{"compound": "Li2CS3", "space_group": "C2/c", "method": "MACE-MPA-0 (machine-learned potential)", "remark": "doubtful: it relaxed to a cell whose proportions differ from the given one's by over 8%", "formation energy [eV/atom]": -0.51}
{"compound": "vacancy-ordered double perovskite cesium tin(IV) iodide", "method": "AM05", "remark": "doubtful: it includes the strain energy of another functional's geometry", "formation energy [eV/atom]": -1.21}
{"compound": "stishovite (silica)", "method": "PBE+D3(BJ)", "remark": "doubtful: it includes the strain energy of another functional's geometry", "formation energy [eV/atom]": -2.73, "expt.": "formation enthalpy = -874.4 kJ/mol, or -3.0207 eV/atom (stishovite, 298 K)"}
{"compound": "calcium hafnium silicide CaHfSi2", "space_group": "Amm2", "method": "LDA", "formation energy [eV/atom]": -0.57}
{"compound": "Pd4TeSeS6", "space_group": "P1", "method": "PBEsol", "formation energy [eV/atom]": -0.30}
{"compound": "ZnSiO3 (zinc metasilicate)", "space_group": "C2/m", "method": "PBEsol", "formation energy [eV/atom]": -2.18, "expt.": "ZnSiO3 (phase not stated): formation enthalpy = -294.6 kcal/mol (298 K)"}
{"compound": "hafnium zirconium sulfide Hf3ZrS8", "space_group": "P2/m", "method": "PET-OMat-S+D3(BJ) (machine-learned potential)", "formation energy [eV/atom]": -1.70}
{"compound": "indium aluminum oxide In3AlO6", "space_group": "R3", "method": "r2SCAN+rVV10", "formation energy [eV/atom]": -2.22}
{"compound": "VSnS4", "space_group": "P2/m", "system": "sheet, 1 layer", "method": "LDA", "formation energy [eV/atom]": -0.62}
{"compound": "SnHfO3", "space_group": "R-3", "method": "rev-vdW-DF2", "formation energy [eV/atom]": -2.76}
{"compound": "WMoSTe3", "space_group": "Pmc21", "system": "two-dimensional crystal, 1 monolayer", "method": "rev-vdW-DF2", "formation energy [eV/atom]": -0.26}
{"compound": "W2Se3Te", "space_group": "C2/m", "system": "sheet, 1 layer", "method": "MACE-MPA-0+D3(BJ) (machine-learned potential)", "formation energy [eV/atom]": -0.36}
{"compound": "Mo2SSe2Te", "space_group": "P21/m", "method": "PET-MAD-S 1.6+D3(BJ) (machine-learned potential)", "formation energy [eV/atom]": -0.71}
{"compound": "B1 lutetium nitride", "method": "RPBE", "formation energy [eV/atom]": -1.81, "expt.": "formation enthalpy = -72.2 kcal/mol, or -1.57 eV/atom (NaCl type)"}
{"compound": "WMoSe2Te2", "space_group": "Cm", "method": "rev-vdW-DF2", "formation energy [eV/atom]": -0.38}
{"compound": "gallium aluminum nitride GaAl2N3", "space_group": "Cmc21", "method": "PBEsol", "formation energy [eV/atom]": -1.17}
{"compound": "indium gallium antimonide In2GaSb3", "space_group": "P3m1", "method": "PET-OMAD-S (machine-learned potential)", "formation energy [eV/atom]": -0.07}
{"compound": "magnesium beryllium oxide Mg3BeO4", "space_group": "Cm", "method": "PBE", "formation energy [eV/atom]": -2.58}
{"compound": "intermetallic Co2Cu", "space_group": "I4/mmm", "method": "r2SCAN", "remark": "doubtful: it includes the strain energy of another functional's geometry", "formation energy [eV/atom]": 0.11}
{"compound": "niobium titanium vanadium selenide Nb2TiVSe8", "space_group": "C2/m", "method": "vdW-DF-C09", "remark": "doubtful: it includes the strain energy of another functional's geometry", "formation energy [eV/atom]": -0.76}
{"compound": "sodium lanthanum hafnium oxide NaLaHf2O6", "space_group": "Imm2", "method": "PBE", "remark": "doubtful: it includes the strain energy of another functional's geometry", "formation energy [eV/atom]": -3.20}
{"compound": "Ge8S4TeSe3", "space_group": "Cm", "method": "PET-MAD-S 1.6 (machine-learned potential)", "remark": "doubtful: it includes the strain energy of another functional's geometry", "formation energy [eV/atom]": -0.18}
{"compound": "Mg3P2 (magnesium phosphide)", "space_group": "P-3m1", "method": "PBEsol", "formation energy [eV/atom]": -0.65, "expt.": "Mg3P2 (Ia-3): formation enthalpy = -0.96269 eV/atom (298 K)"}
{"compound": "tantalum niobium phosphide TaNb2P3", "space_group": "Fdd2", "method": "PBE", "formation energy [eV/atom]": -1.02}
{"compound": "Sn2PtS4Se2", "space_group": "C2/m", "method": "PBE+D3(BJ)", "formation energy [eV/atom]": -0.49}
{"compound": "hexagonal germanium dioxide", "method": "r2SCAN", "formation energy [eV/atom]": -1.76, "expt.": "formation enthalpy = -131.7 kcal/mol, or -1.904 eV/atom (quartz type)"}
{"compound": "MgSc2N2F2", "space_group": "F-43m", "method": "SevenNet-0 (machine-learned potential)", "formation energy [eV/atom]": -2.26}
{"compound": "LaTaN2O", "space_group": "Fmmm", "method": "WC", "remark": "doubtful: it includes the strain energy of another functional's geometry", "formation energy [eV/atom]": -2.28}
{"compound": "La10Sn6ICl", "space_group": "P-31m", "method": "MACE-MPA-0 (machine-learned potential)", "formation energy [eV/atom]": -0.99}
{"compound": "AlB3N4", "space_group": "P-43m", "method": "revPBE", "formation energy [eV/atom]": -0.82}
{"compound": "Rh4SbAs", "space_group": "R-3m", "method": "PBEsol", "formation energy [eV/atom]": -0.34}
{"compound": "hafnium zirconium niobium telluride HfZrNbTe6", "space_group": "Cm", "method": "PET-MAD-S 1.6 (machine-learned potential)", "remark": "doubtful: it includes the strain energy of another functional's geometry", "formation energy [eV/atom]": -0.81}